Relaxed structures from a DFT study of C on B's site at the perfect screw dislocation in BN (F-43m)

They can include metastable forms and reference structures, such as a clean host or a free molecule. Learned potentials proposed many of the starting structures, and made any amorphous part.

The defect in the dipole's cell (B287CN288, charge +1), relaxed in r2SCAN:
576
Lattice="13.5706 -12.5353 1.2763 13.1723 12.5353 -1.2763 0 0 10.2107" pbc="T T T"
N 7.882 5.995 -0.605
B 9.373 6.501 -0.478
N 9.372 8.053 -0.455
N 10.877 3.888 -0.354
N 16.784 6.023 -0.357
B 18.264 6.553 -0.433
N 15.316 3.93 -0.273
B 12.349 4.423 -0.311
B 16.782 4.468 -0.328
N 12.344 5.985 -0.335
B 13.817 6.522 -0.31
N 13.811 8.084 -0.284
B 10.85 8.58 -0.339
B 15.282 8.621 -0.278
N 10.844 10.138 -0.252
N 13.875 1.826 -0.156
B 15.321 2.373 -0.191
N 15.263 10.187 -0.199
B 12.302 10.68 -0.169
N 12.481 -0.288 0.031
B 9.507 0.194 0.009
B 25.086 0.227 0.012
B 2.74 0.282 0.024
B 13.917 0.26 -0.018
B 16.936 -1.829 0.2
N 8.154 -0.387 0.244
B 7.049 0.385 0.244
N 2.706 1.85 0.168
N 11.052 -2.399 0.252
B 4.158 2.395 0.252
N 4.159 3.951 0.341
B 19.946 -3.914 0.514
N 19.936 -2.34 0.462
B 8.086 -1.86 0.48
N 7.13 1.863 0.506
B 22.034 2.34 0.479
N 22.014 3.896 0.511
B 5.637 4.472 0.458
B 7.13 6.531 0.604
B 6.577 -3.902 0.764
N 6.574 -2.339 0.813
B 21.456 -1.863 0.802
N 20.507 1.874 0.766
B 8.648 2.331 0.791
N 8.639 3.894 0.763
B 19.009 4.475 0.819
N 10.119 5.974 0.844
N 19.012 6.022 0.795
N 5.088 -4.424 0.864
N 17.533 3.94 0.931
B 10.126 4.413 0.864
B 11.598 6.502 0.92
B 16.037 6.544 0.942
N 11.594 8.062 0.948
N 21.51 -0.385 1.045
B 20.429 0.409 1.009
B 17.518 2.397 1.046
N 13.1 3.907 0.998
B 14.566 4.448 0.993
N 14.563 6.007 0.966
N 16.032 8.105 0.965
B 13.065 8.599 1.004
B 3.55 -1.809 1.084
N 11.661 1.8 1.079
N 16.077 1.852 1.112
B 13.115 2.343 1.079
N 13.051 10.163 1.084
B 14.508 10.704 1.121
N 25.842 -0.289 1.246
N 19.037 -0.157 1.227
N 10.293 -0.319 1.342
N 14.685 -0.258 1.294
N 3.496 -0.237 1.254
B 11.718 0.227 1.265
B 22.878 0.198 1.274
B 0.543 0.254 1.294
B 4.921 0.32 1.333
B 16.114 0.299 1.267
B 14.712 -1.829 1.434
N 11.858 -10.736 1.474
B 13.319 -10.196 1.473
B 13.269 -3.936 1.549
N 13.259 -2.37 1.468
B 10.301 -1.879 1.525
N 4.906 1.877 1.525
N 13.302 -8.629 1.554
B 14.771 -8.092 1.56
N 14.765 -6.527 1.587
B 11.804 -6.032 1.631
B 16.238 -5.995 1.612
N 11.801 -4.473 1.603
N 16.233 -4.427 1.589
B 17.706 -3.911 1.633
N 17.689 -2.326 1.55
B 19.152 -1.831 1.584
N 22.798 1.78 1.601
B 10.333 -8.12 1.686
N 10.323 -6.562 1.707
N 8.84 -2.42 1.7
B 6.365 2.408 1.708
N 19.211 -6.51 1.758
B 8.831 -3.951 1.772
N 6.387 3.944 1.783
B 7.331 -6.001 1.948
N 20.698 -4.445 1.871
B 21.26 4.443 1.877
N 7.882 5.995 1.948
N 7.332 -4.447 1.956
N 19.759 3.947 2.047
B 7.883 4.438 1.952
B 22.199 -3.952 2.056
N 22.202 -2.417 2.127
B 19.739 2.42 2.127
B 9.373 6.501 2.074
B 18.264 6.554 2.12
N 9.372 8.053 2.098
B 4.336 -3.899 2.2
B 5.787 -1.797 2.249
N 9.427 1.779 2.227
N 10.876 3.889 2.199
B 12.349 4.423 2.242
B 16.782 4.47 2.227
N 12.344 5.986 2.218
N 16.784 6.024 2.194
B 13.817 6.523 2.243
B 10.85 8.58 2.214
N 4.317 -2.33 2.28
B 23.671 -1.877 2.305
N 18.274 1.884 2.308
B 10.893 2.318 2.279
N 15.315 3.931 2.279
N 13.811 8.084 2.268
B 15.282 8.621 2.275
N 10.845 10.137 2.301
N 13.874 1.826 2.397
B 15.321 2.373 2.367
N 15.263 10.187 2.354
B 12.302 10.68 2.384
N 1.297 -0.263 2.53
N 23.658 -0.317 2.489
N 5.697 -0.208 2.533
B 13.916 0.259 2.536
B 18.282 0.339 2.494
N 12.48 -0.288 2.581
N 16.869 -0.229 2.57
B 9.506 0.194 2.561
B 25.089 0.227 2.565
B 2.74 0.282 2.577
N 14.072 -10.712 2.708
B 15.528 -10.17 2.744
B 12.504 -1.855 2.722
N 2.706 1.85 2.721
B 11.098 -10.216 2.825
N 15.516 -8.605 2.826
N 14.015 -4.449 2.837
B 15.482 -3.915 2.832
N 11.052 -2.399 2.804
N 15.467 -2.344 2.752
B 16.919 -1.809 2.751
N 8.153 -0.387 2.797
B 7.048 0.385 2.796
B 4.158 2.395 2.804
N 11.078 -8.647 2.905
B 12.555 -8.113 2.863
B 16.985 -8.069 2.881
N 12.547 -6.55 2.887
N 16.983 -6.508 2.91
B 14.02 -6.015 2.863
B 11.054 -3.955 2.891
N 4.159 3.952 2.893
B 9.577 -6.033 3.029
B 18.462 -5.986 2.987
N 9.578 -4.485 3.006
N 18.457 -4.42 2.965
N 19.934 -2.33 3.005
B 8.086 -1.86 3.032
B 22.025 2.337 3.036
B 5.637 4.473 3.011
B 19.944 -3.906 3.063
N 7.13 1.863 3.059
N 22.013 3.895 3.064
N 8.085 -6.541 3.156
B 7.128 6.534 3.156
B 6.577 -3.901 3.317
N 20.501 1.868 3.322
B 8.648 2.331 3.344
N 8.639 3.895 3.316
N 19.013 6.026 3.348
N 5.088 -4.423 3.416
N 6.574 -2.339 3.366
B 21.458 -1.856 3.352
B 10.126 4.413 3.417
B 19.009 4.48 3.373
N 10.119 5.974 3.397
N 17.529 3.954 3.49
B 14.566 4.449 3.546
N 14.563 6.009 3.518
B 11.598 6.503 3.473
B 16.037 6.545 3.495
N 11.594 8.062 3.501
N 16.032 8.106 3.517
B 3.55 -1.809 3.636
N 21.523 -0.384 3.589
B 20.425 0.393 3.582
N 11.66 1.799 3.631
B 13.114 2.343 3.631
B 17.524 2.406 3.583
N 13.1 3.908 3.55
B 13.065 8.599 3.556
N 13.05 10.163 3.637
N 16.076 1.855 3.661
B 14.508 10.704 3.674
N 25.844 -0.289 3.799
N 3.496 -0.237 3.806
N 19.067 -0.2 3.826
B 11.717 0.226 3.817
B 22.879 0.197 3.824
B 0.544 0.255 3.847
B 16.106 0.29 3.806
N 10.292 -0.319 3.894
N 14.672 -0.259 3.851
B 4.921 0.321 3.886
N 11.859 -10.736 4.027
B 13.319 -10.195 4.026
N 13.256 -2.371 4.021
B 14.707 -1.829 3.985
N 13.302 -8.629 4.107
B 14.771 -8.091 4.113
N 14.765 -6.527 4.139
N 16.232 -4.426 4.141
B 13.267 -3.936 4.102
N 17.687 -2.323 4.1
B 10.3 -1.879 4.078
B 19.154 -1.795 4.131
N 4.905 1.877 4.078
B 10.331 -8.121 4.239
B 11.803 -6.033 4.184
B 16.238 -5.993 4.164
N 11.799 -4.474 4.156
B 17.706 -3.9 4.183
N 22.797 1.781 4.155
N 10.323 -6.563 4.259
N 19.21 -6.508 4.31
B 8.831 -3.95 4.325
N 8.839 -2.42 4.253
B 6.365 2.408 4.261
N 6.387 3.945 4.335
N 20.697 -4.44 4.423
B 21.258 4.443 4.428
B 7.332 -5.999 4.501
N 7.332 -4.446 4.508
B 7.883 4.439 4.504
N 7.881 5.997 4.5
B 22.198 -3.95 4.608
N 19.758 3.946 4.6
B 9.372 6.502 4.627
N 22.204 -2.417 4.68
B 19.738 2.415 4.675
N 16.783 6.028 4.749
B 18.264 6.556 4.673
N 9.371 8.053 4.651
B 4.337 -3.898 4.753
N 4.317 -2.329 4.833
B 5.787 -1.796 4.802
N 9.427 1.779 4.779
B 10.892 2.318 4.831
N 10.876 3.889 4.752
N 15.314 3.933 4.832
B 12.349 4.424 4.794
B 16.781 4.475 4.777
N 12.343 5.986 4.771
B 13.817 6.523 4.795
N 13.811 8.085 4.821
B 10.85 8.58 4.767
B 15.282 8.622 4.828
B 23.669 -1.877 4.857
N 13.872 1.826 4.949
N 18.275 1.881 4.856
B 15.322 2.373 4.913
N 10.844 10.137 4.855
N 15.263 10.187 4.907
B 12.301 10.68 4.937
N 23.66 -0.316 5.042
B 18.288 0.331 5.037
N 1.297 -0.263 5.083
N 12.477 -0.288 5.135
N 5.697 -0.208 5.086
N 16.869 -0.231 5.124
B 9.506 0.194 5.114
B 25.089 0.226 5.118
B 2.74 0.282 5.13
B 13.912 0.258 5.086
N 14.073 -10.712 5.261
B 15.528 -10.17 5.296
N 15.465 -2.344 5.304
B 12.503 -1.855 5.274
B 16.919 -1.807 5.298
N 8.153 -0.386 5.35
B 7.048 0.386 5.349
N 2.706 1.85 5.274
B 11.097 -10.216 5.378
N 15.516 -8.604 5.379
B 12.554 -8.113 5.415
B 16.985 -8.068 5.433
N 12.547 -6.55 5.439
B 14.02 -6.014 5.415
N 14.014 -4.45 5.39
B 11.053 -3.955 5.444
B 15.482 -3.914 5.384
N 11.051 -2.399 5.357
B 4.158 2.396 5.357
N 4.159 3.952 5.446
N 11.078 -8.647 5.458
N 16.983 -6.507 5.463
B 18.462 -5.983 5.538
N 18.458 -4.418 5.517
B 9.577 -6.033 5.582
N 9.577 -4.485 5.559
B 19.944 -3.899 5.616
N 19.939 -2.33 5.566
B 8.086 -1.86 5.585
N 7.13 1.864 5.611
B 22.024 2.336 5.587
N 22.011 3.895 5.617
B 5.637 4.474 5.563
N 8.084 -6.541 5.709
B 7.128 6.535 5.709
B 6.577 -3.9 5.87
N 6.574 -2.338 5.919
B 21.454 -1.857 5.903
N 20.497 1.867 5.88
B 8.648 2.331 5.896
N 8.639 3.895 5.868
B 19.009 4.479 5.923
N 10.119 5.974 5.95
N 19.012 6.026 5.901
N 5.088 -4.422 5.97
N 17.529 3.952 6.041
B 10.126 4.413 5.969
B 11.598 6.503 6.025
B 16.037 6.545 6.048
N 21.522 -0.383 6.14
B 20.422 0.391 6.142
B 17.522 2.405 6.123
N 13.1 3.908 6.103
B 14.566 4.449 6.097
N 14.563 6.009 6.071
N 11.594 8.062 6.054
N 16.032 8.106 6.071
B 13.064 8.599 6.109
B 3.55 -1.809 6.189
N 11.66 1.8 6.184
N 16.075 1.854 6.211
B 13.114 2.343 6.182
N 13.05 10.163 6.19
B 14.508 10.704 6.227
B 16.104 0.29 6.347
N 10.293 -0.319 6.448
N 14.671 -0.259 6.403
N 25.843 -0.289 6.353
N 3.496 -0.237 6.359
N 19.07 -0.205 6.414
B 11.717 0.227 6.37
B 22.878 0.196 6.372
B 0.543 0.254 6.4
B 4.921 0.321 6.439
B 14.707 -1.829 6.536
N 11.859 -10.736 6.58
B 13.319 -10.195 6.579
N 13.256 -2.371 6.574
B 10.3 -1.879 6.631
N 4.906 1.877 6.631
N 13.302 -8.629 6.66
B 14.771 -8.091 6.665
N 14.765 -6.527 6.692
B 11.803 -6.033 6.737
B 16.238 -5.993 6.716
N 11.799 -4.474 6.709
N 16.232 -4.427 6.694
B 13.267 -3.937 6.654
B 17.706 -3.9 6.734
N 17.688 -2.324 6.655
B 19.155 -1.794 6.689
N 22.796 1.782 6.709
B 10.331 -8.121 6.792
N 10.322 -6.563 6.812
N 8.84 -2.42 6.806
B 6.365 2.408 6.813
N 19.211 -6.508 6.862
B 8.832 -3.951 6.878
N 6.387 3.945 6.888
N 20.697 -4.439 6.978
B 21.259 4.442 6.98
B 7.332 -5.999 7.054
N 7.332 -4.446 7.061
B 7.883 4.438 7.057
N 7.882 5.996 7.053
B 22.197 -3.95 7.162
N 22.201 -2.416 7.235
B 19.738 2.415 7.221
N 19.757 3.944 7.153
B 9.373 6.502 7.18
B 18.264 6.554 7.225
N 9.371 8.053 7.204
B 4.337 -3.898 7.306
N 9.427 1.779 7.332
N 10.876 3.889 7.304
B 12.349 4.423 7.347
B 16.782 4.47 7.328
N 12.344 5.986 7.323
N 16.784 6.024 7.302
B 13.817 6.523 7.348
B 10.85 8.58 7.319
N 4.318 -2.329 7.386
B 23.667 -1.878 7.411
B 5.787 -1.796 7.355
N 18.272 1.878 7.409
B 10.893 2.318 7.384
N 15.315 3.932 7.384
N 13.811 8.084 7.374
B 15.282 8.621 7.381
N 10.843 10.138 7.407
N 13.874 1.826 7.501
B 15.32 2.374 7.459
N 15.263 10.187 7.46
B 12.301 10.68 7.49
N 1.297 -0.263 7.636
N 23.655 -0.316 7.596
N 5.697 -0.208 7.639
B 13.914 0.26 7.637
B 18.272 0.338 7.578
N 12.48 -0.288 7.69
N 16.867 -0.231 7.676
B 9.507 0.194 7.667
B 25.087 0.226 7.671
B 2.739 0.282 7.682
N 14.072 -10.712 7.814
B 15.528 -10.17 7.849
B 12.505 -1.855 7.827
B 16.919 -1.811 7.848
N 2.706 1.85 7.826
B 11.097 -10.216 7.93
N 15.516 -8.605 7.931
N 14.015 -4.449 7.942
B 15.482 -3.916 7.936
N 11.052 -2.399 7.91
N 15.467 -2.345 7.858
N 8.154 -0.387 7.903
B 7.049 0.385 7.902
B 4.158 2.395 7.909
N 11.078 -8.647 8.01
B 12.555 -8.113 7.968
B 16.985 -8.068 7.986
N 12.547 -6.55 7.992
N 16.983 -6.507 8.016
B 14.02 -6.015 7.968
B 11.054 -3.955 7.997
N 4.159 3.951 7.998
B 9.577 -6.033 8.134
B 18.463 -5.985 8.091
N 9.578 -4.485 8.111
N 18.458 -4.42 8.071
N 19.936 -2.324 8.127
B 8.086 -1.86 8.138
B 22.032 2.337 8.135
B 5.637 4.472 8.116
B 19.943 -3.903 8.171
N 7.13 1.863 8.164
N 22.011 3.894 8.169
N 8.084 -6.542 8.261
B 7.129 6.531 8.261
B 6.577 -3.901 8.423
N 20.492 1.867 8.436
B 8.648 2.331 8.449
N 8.639 3.894 8.421
N 5.088 -4.423 8.523
N 6.574 -2.339 8.472
B 21.451 -1.86 8.456
B 10.126 4.413 8.522
B 19.009 4.475 8.475
N 10.119 5.974 8.502
N 19.012 6.022 8.454
N 17.532 3.94 8.599
N 14.563 6.007 8.624
B 11.598 6.502 8.578
B 16.037 6.544 8.6
N 11.594 8.062 8.607
N 16.032 8.105 8.623
B 3.55 -1.809 8.742
N 21.506 -0.381 8.689
B 20.418 0.405 8.717
N 11.661 1.8 8.737
B 13.115 2.343 8.736
B 17.515 2.394 8.664
N 13.1 3.907 8.656
B 14.566 4.448 8.65
B 13.065 8.599 8.662
N 13.05 10.162 8.742
N 16.076 1.853 8.763
B 14.508 10.704 8.779
N 25.842 -0.289 8.906
N 3.496 -0.237 8.912
B 11.718 0.227 8.923
B 22.875 0.198 8.922
B 16.107 0.301 8.886
N 10.293 -0.319 9
N 14.683 -0.259 8.962
N 19.032 -0.198 9.013
B 0.543 0.254 8.952
B 4.921 0.32 8.991
N 11.859 -10.736 9.132
B 13.319 -10.195 9.131
N 13.26 -2.37 9.128
B 14.712 -1.828 9.089
N 13.302 -8.629 9.212
B 14.771 -8.092 9.218
N 14.765 -6.527 9.245
N 16.233 -4.428 9.247
B 13.269 -3.936 9.207
N 17.69 -2.332 9.212
B 10.301 -1.879 9.183
N 4.905 1.877 9.183
B 10.332 -8.121 9.344
B 11.803 -6.033 9.289
B 16.238 -5.995 9.269
N 11.801 -4.473 9.262
B 17.706 -3.909 9.288
B 19.156 -1.824 9.264
N 22.797 1.781 9.258
N 10.323 -6.563 9.365
N 19.211 -6.51 9.415
B 8.832 -3.951 9.43
N 8.84 -2.42 9.359
B 6.365 2.408 9.366
N 6.387 3.944 9.441
N 20.698 -4.444 9.53
B 21.261 4.439 9.532
B 7.331 -6.001 9.606
N 7.332 -4.448 9.614
B 7.883 4.438 9.61
B 22.198 -3.951 9.714
N 19.751 3.936 9.706
N 22.2 -2.414 9.787
B 19.759 2.41 9.773
B 4.336 -3.899 9.858
N 4.318 -2.33 9.939
B 5.787 -1.797 9.907
N 9.428 1.779 9.885
B 10.893 2.318 9.937
B 23.668 -1.877 9.963
N 18.273 1.826 9.981
N 23.65 -0.316 10.147
N 1.297 -0.263 10.188
N 5.697 -0.208 10.191
N 16.915 -0.211 10.226
C 18.287 0.325 10.154
N 14.072 -10.712 10.367
B 15.528 -10.17 10.402
N 15.476 -2.336 10.411
B 12.505 -1.855 10.38
B 11.099 -10.216 10.482
N 15.516 -8.605 10.484
B 12.555 -8.113 10.52
B 16.985 -8.069 10.539
N 12.548 -6.549 10.545
B 14.021 -6.014 10.521
N 14.018 -4.447 10.495
B 11.054 -3.955 10.549
B 15.486 -3.916 10.49
N 11.079 -8.647 10.562
N 16.983 -6.509 10.568
B 18.462 -5.988 10.644
N 18.458 -4.424 10.625
B 9.578 -6.034 10.687
N 9.577 -4.486 10.664
N 8.083 -6.545 10.814
